compound & space group & method & remark & formation energy per atom [eV/atom] \\
\hline
Cu₅Mo & Cmmm, #65 & SOGGA & doubtful: it includes the strain energy of another functional's geometry & 0.3 \\